Simulation summary

HSE06 predicts that a neutral B interstitial in Rh8Pd (I4/mmm) (27-atom cell) has a density of states N(E) averaged over approximately EF ± 0.4 eV of 1.002 states/eV per atom.